Calculated properties

With WC, we obtain for Zr6Ag3Al2In (Cmmm) (remark: doubtful: it includes the strain energy of another functional's geometry) an excess enthalpy over a mechanical mixture of P4/mmm Zr2AgAl and P4/mmm Zr2AgIn of 8.21 meV/atom.